DFT results

1. a-InGaZnO4 (6.9 OH/nm²), F atom (in F6Mo; bonded to Mo, and to Zn of the surface) of reacted MoF6 (turned into F6MoO (with O from the slab, on In and Zn)), coverage 0.86 per nm²: r²SCAN+rVV10 (remark: one small patch, and a learned potential made the glass; the surface is metastable, as it has a lower form; other products may be lower) interatomic distance between bonded F and Mo atoms 2.07 Å, adsorbate–surface F–Zn bond length 2.06 Å, height relative to the topmost heavy atom of the surface before adsorption 0.1 Å
2. bare W(110), F atom (bonded to Mo, and to W of the surface; one of 2 alike) of intact adsorbed MoF6, coverage 0.88 per nm²: r²SCAN+rVV10 (remark: partly dissociated, with a bond stretched by over 18%; at best metastable, as a reacted form is lower) interatomic distance between bonded F and Mo atoms 2.14 Å, adsorbate–surface F–W bond length 2.01 Å, height relative to the topmost heavy atom of the surface before adsorption 2.1 Å
3. β-Si3N4 (0001) with surface densities of 6.0 nm⁻² for NH2 and 6.0 nm⁻² for NH, F atom (in F4H3MoN2; bonded to Mo; accepting an H bond from N) of the adsorbed product of the step N-MoF5* + N2H4 → N-MoF4(NHNH2)* + HF (earlier: MoF6 binds at N-H and loses F as HF), coverage 0.67 per nm²: r²SCAN+rVV10 (remark: the product may have lower forms) interatomic distance between bonded F and Mo atoms 1.96 Å, acceptor···H separation in the H bond accepted from N–H 1.94 Å, height relative to the topmost heavy atom of the surface before adsorption 3.2 Å
4. surface-hydroxylated m-HfO2(-111) (2.3 OH_t and 2.3 OH_br per nm²), F atom (in F5Mo; bonded to Mo; one of 2 alike) of the adsorbed product of the step O-H* + MoF6 → O-MoF5* + HF, coverage 0.76 per nm²: r²SCAN+rVV10 (remark: the product may have lower forms) interatomic distance between bonded F and Mo atoms 1.84 Å, height relative to the topmost heavy atom of the surface before adsorption 2.0 Å
5. a-Al2O3 (7.2 OH/nm²), F atom (in F5Mo; bonded to Mo; one of 4 alike) of reacted MoF6 (split into F5MoO (with O from the slab, with no bond to the surface) and F (on Al)), coverage 0.90 per nm²: r²SCAN+rVV10 (remark: one small patch, and a learned potential made the glass; the surface is metastable, as it has a lower form; includes a rearrangement of the slab; other products may be lower) interatomic distance between bonded F and Mo atoms 1.87 Å, height relative to the topmost heavy atom of the surface before adsorption -0.3 Å
6. bare cubic TaN(100), distorted, F atom (bonded to Mo; 2.1 Å above the adsorbate-free surface's top heavy atom) of intact adsorbed MoF6, coverage 0.65 per nm²: r²SCAN+rVV10 (remark: the thin slab distorts; the surface is metastable, as it has a lower form; at best metastable, as a reacted form is lower) interatomic distance between bonded F and Mo atoms 1.91 Å